## Y2TiInN (P4/mmm)
DFT (r2SCAN) results
net magnetization: 0.21 T
electron spin polarisation at εF: 7 %

## tetragonal Fe₃Rh₁₂Ir (P4/mmm, No. 123)
DFT (r2SCAN) results
net magnetization: 0.22 T
electron spin polarisation at εF: 0.0 %

## NiRu2 (C2/c)
DFT (r2SCAN) results
net magnetization: 0.067 T
electron spin polarisation at εF: -4 %

## hexagonal Y₄GaC₂S (P6̄m2, No. 187)
DFT (r2SCAN) results
net magnetization: 0.023 T
electron spin polarisation at εF: -84 %

## monoclinic MnSbO₄ (Cm, No. 8)
r²SCAN+U results
net magnetization: 0.63 T
electron spin polarisation at εF: 100 %

## monoclinic Sr₈PtIn₂ (C2/m, No. 12)
DFT (r2SCAN) results
net magnetization: 0.015 T
electron spin polarisation at εF: 10 %

## monoclinic Rb₂(AsF₆)F₂ (C2/m, No. 12)
DFT (r2SCAN) results
net magnetization: 0.055 T

## triclinic Mn₂FeAlO₆ (P1, No. 1)
r²SCAN+U results
net magnetization: 0.36 T

## pyrochlore Mn₂In₂O₇
r²SCAN+U results
net magnetization: 0.61 T

## tetragonal Mg₂TiFeRh₄ (P4/mmm, No. 123)
DFT (r2SCAN) results
net magnetization: 0.44 T
electron spin polarisation at εF: 11 %

## triclinic C₄₀H₂₄F₄N₂O₈Ru₂ (P1̄, No. 2)
r²SCAN+rVV10 results
net magnetization: 0.025 T
electron spin polarisation at εF: -100 %

## tetragonal TaNi₁₄Cu (P4/mmm, No. 123)
DFT (r2SCAN) results
net magnetization: 0.49 T
electron spin polarisation at εF: -68 %

## cubic Y₁₂Ni₆Bi (Im3̄, No. 204)
DFT (r2SCAN) results
net magnetization: 0.034 T
electron spin polarisation at εF: -20 %

## tetragonal La₂CoZnN (P4/mmm, No. 123)
DFT (r2SCAN) results
net magnetization: 0.19 T
electron spin polarisation at εF: -11 %

## rhombohedral CsCo₂MnBr₈ (R3̄, No. 148)
r²SCAN+U+rVV10 results
net magnetization: 0.066 T
electron spin polarisation at εF: -97 %

## tetragonal CsV₄Se₈O₂₄Cl (I4, No. 79)
r²SCAN+U results
net magnetization: 0.079 T